When interstitial F in Pb2ZrTiO6 (R3m) is calculated with r2SCAN with HSE06 band edges (remark: a lower state may be missing; the guest may have taken a host atom's site; a further charge may be stable), the highest stable charge state is 1 e. When boron replacing zinc in SnZn$_{2}$O$_{4}$ (P4$_{1}$22, no. 91) (Wyckoff 4a site, 6-fold coordinated by O, mean neighbour distance 2.13 Å) is calculated with r2SCAN with HSE06 band edges (remark: a further charge may be stable; this method missed its lab check), the highest stable charge state is 1 e and the lower limit of the stable charge states is 0.00 e. When tantalum replacing hafnium in zircon-type HfSiO$_{4}$ is calculated with DD-RSH-CAM (remark: this method missed its lab check), the highest stable charge state is 1 e and the lower limit of the stable charge states is -1 e. When tungsten replacing cadmium in zinc-blende CdS is calculated with hybrid DFT (HSE06) (remark: a charge may not be stable; a further charge may be stable), the highest stable charge state is 4 e. We ran r2SCAN with HSE06 band edges on Zr on Mg's site in rutile MgF2 (P42/mnm) and found that its highest stable charge state is 2 e and its lower limit of the stable charge states is 0.00 e. We ran hybrid DFT (HSE06) on an interstitial silver atom in anatase (TiO$_{2}$) (remark: a further charge may be stable; a lower state may be missing; this method missed its lab check) and found that its highest stable charge state is 3 e and its lower limit of the stable charge states is 0.00 e. We ran r2SCAN with HSE06 band edges on an interstitial titanium atom in beta-Ga$_{2}$O$_{3}$ (C2/m, no. 12) (remark: a lower state may be missing; a further charge may be stable) and found that its highest stable charge state is 4 e and its lower limit of the stable charge states is 0.00 e. We ran hybrid DFT (HSE06) on interstitial Ru in GeSi3 (P-4m2) (an ordered alloy) (remark: a lower state may be missing; this method missed its lab check) and found that its highest stable charge state is 1 e and its lower limit of the stable charge states is 0.00 e. We ran hybrid DFT (HSE06) on antimony replacing yttrium in cubic Y$_{2}$O$_{3}$ (Ia$\bar{3}$, no. 206) (Wyckoff 8a site, 6-fold coordinated by O, mean neighbour distance 2.28 Å) and found that its highest stable charge state is 2 e and its lower limit of the stable charge states is -2 e. We ran r2SCAN with HSE06 band edges on selenium replacing oxygen in bixbyite In$_{2}$O$_{3}$ (remark: a further charge may be stable; the carriers may be the host's own; a charge may not be stable) and found that its highest stable charge state is 6 e. We ran hybrid DFT (HSE06) on zinc replacing cerium in ceria (CeO$_{2}$) (Fm$\bar{3}$m, no. 225) and found that its highest stable charge state is 4 e and its lower limit of the stable charge states is -2 e. We ran r2SCAN with HSE06 band edges on magnesium replacing zirconium in t-ZrO$_{2}$ (remark: a further charge may be stable) and found that its highest stable charge state is 2 e and its lower limit of the stable charge states is -2 e. We ran r2SCAN with HSE06 band edges on As on Hf's site in HfZrO4 (P21) (an ordered alloy) (remark: this method missed its lab check) and found that its highest stable charge state is 1 e and its lower limit of the stable charge states is -1 e. We ran r2SCAN with HSE06 band edges on boron replacing barium in tetragonal perovskite TiBaO$_{3}$ (remark: the perfect host is probably unstable at 0 K; this method missed its lab check) and found that its highest stable charge state is 1 e and its lower limit of the stable charge states is 0.00 e. When niobium on a lattice site in diamond-cubic Ge is calculated with r2SCAN with HSE06 band edges (remark: a further charge may be stable; this method missed its lab check), the highest stable charge state is 1 e. When indium replacing germanium in hexagonal GeO$_{2}$ is calculated with r2SCAN with HSE06 band edges (remark: this method missed its lab check), the highest stable charge state is 3 e and the lower limit of the stable charge states is -1 e. We ran hybrid DFT (HSE06) on Sb_S point defect in suspended monolayer 1T-SnS$_{2}$ (remark: a further charge may be stable) and found that its most positive stable charge state is 2 e and its lower limit of the stable charge-state range is -1 e. We ran DD-RSH-CAM on interstitial C in rhombohedral YOF (R-3m) (remark: a further charge may be stable; a lower state may be missing; this method missed its lab check) and found that its highest stable charge state is 4 e and its lower limit of the stable charge states is 0.00 e. We ran DD-RSH-CAM on indium replacing hafnium in monoclinic HfO$_{2}$ (remark: a further charge may be stable; this method missed its lab check) and found that its highest stable charge state is 3 e. When K on In's site in ZnInGaO4 (R3m) is calculated with r2SCAN with HSE06 band edges (remark: a further charge may be stable), the highest stable charge state is 0.00 e and the lower limit of the stable charge states is -2 e. We ran r2SCAN with HSE06 band edges on iridium replacing silicon in 4H-SiC (site 2b, first coordination shell 4 × C, average site–C distance 1.89 Å) and found that its highest stable charge state is 1 e. We ran hybrid DFT (HSE06) on Cr on Si's site in beta-Si3N4 (P63/m) (remark: this method missed its lab check) and found that its highest stable charge state is 1 e and its lower limit of the stable charge states is -2 e. We ran hybrid DFT (HSE06) on cadmium replacing gallium in CuAu-ordered AlGaAs$_{2}$ (chemically ordered alloy) (remark: not checked against measurements) and found that its highest stable charge state is 0.00 e and its lower limit of the stable charge states is -1 e. When sodium replacing boron in zinc-blende BP is calculated with hybrid DFT (HSE06) (remark: a charge may not be stable), the highest stable charge state is 2 e and the lower limit of the stable charge states is -2 e.